DFT results

1. hydroxylated (-111) surface of monoclinic HfO2 with 2.3 terminal and 2.3 bridging OH groups per nm², adsorbed product of the step O-H* + Ru(EtCp)2 → O-Ru(EtCp)* + EtCpH, surface concentration Γ = 0.76 nm⁻²: r²SCAN on r²SCAN+rVV10 geometries (remark: the product may have lower forms) adsorbate-induced VL shift vs. the surface before adsorption -0.43 eV
2. bare (101) surface of anatase TiO2, intact adsorbed MoO2Cl2, surface concentration Γ = 0.86 nm⁻²: r²SCAN on r²SCAN+rVV10 geometries (remark: partly dissociated, with a bond stretched by over 18%) adsorbate-induced VL shift vs. the surface before adsorption 0.52 eV
3. α-cristobalite SiO2 (101) with silanol number α_OH = 4.9 nm⁻² (single silanols), intact adsorbed SiH3(NiPr2), surface concentration Γ = 0.61 nm⁻²: r²SCAN on r²SCAN+rVV10 geometries adsorbate-induced VL shift vs. the surface before adsorption -0.51 eV
4. bare amorphous InGaZnO4, intact adsorbed iPrOH, coverage 0.86 per nm²: r²SCAN on r²SCAN+rVV10 geometries (remark: one small patch, and a learned potential made the glass) adsorbate-induced VL shift vs. the surface before adsorption -0.84 eV
5. bare Si(100) slab with p(2×2) dimer buckling, intact adsorbed EtSH, surface concentration Γ = 0.85 nm⁻²: r²SCAN on r²SCAN+rVV10 geometries (remark: at best metastable, as a reacted form is lower) adsorbate-induced VL shift vs. the surface before adsorption -0.74 eV
6. a-Si3N4 surface at coverages of 4.3 nm⁻² for NH2 and 4.3 nm⁻² for NH, intact adsorbed pyridine, surface concentration Γ = 0.86 nm⁻²: r²SCAN on r²SCAN+rVV10 geometries (remark: one small patch, and a learned potential made the glass; the surface is metastable, as it has a lower form) adsorbate-induced VL shift vs. the surface before adsorption -0.56 eV
7. amorphous Al2O3 with 7.2 OH per nm², intact adsorbed MgCp2, coverage 0.90 per nm²: r²SCAN on r²SCAN+rVV10 geometries (remark: one small patch, and a learned potential made the glass; the surface is metastable, as it has a lower form; partly dissociated, with a bond stretched by over 18%; a bond of the surface opens) adsorbate-induced VL shift vs. the surface before adsorption 0.85 eV
8. hydroxylated monoclinic ZrO2 (-111) facet with 4.5 μ-OH groups per nm², intact adsorbed acetic acid, surface concentration Γ = 0.75 nm⁻²: r²SCAN on r²SCAN+rVV10 geometries (remark: at best metastable, as a reacted form is lower; a bond of the surface opens) adsorbate-induced VL shift vs. the surface before adsorption -0.14 eV
9. bare bixbyite In2O3(111), adsorbed product of the step SiMe3(NMe2) → SiMe3* + NMe2*, coverage 0.56 per nm²: r²SCAN on r²SCAN+rVV10 geometries (remark: the product may have lower forms) adsorbate-induced VL shift vs. the surface before adsorption -0.50 eV
10. hydroxylated hexagonal La2O3(0001), with 10.0 OH per nm², adsorbed product of the step O-H* + SiMe3(NMe2) → O-SiMe3* + HNMe2, coverage 0.83 per nm²: r²SCAN on r²SCAN+rVV10 geometries (remark: one of several forms of this termination; the surface is metastable, as it has a lower form; the product may have lower forms) adsorbate-induced VL shift vs. the surface before adsorption 0.23 eV
11. bare Ge(100) slab with p(2×2) dimer buckling, adsorbed product of the step Hf(NEtMe)4 → Hf(NEtMe)3* + NEtMe*, surface concentration Γ = 0.78 nm⁻²: r²SCAN on r²SCAN+rVV10 geometries (remark: the product may have lower forms) adsorbate-induced VL shift vs. the surface before adsorption -1.43 eV
12. clean (110)-oriented InP surface, adsorbed product of the step MoO2Cl2 → MoO2Cl* + Cl*, surface concentration Γ = 0.68 nm⁻²: r²SCAN on r²SCAN+rVV10 geometries (remark: the product may have lower forms) adsorbate-induced VL shift vs. the surface before adsorption 0.27 eV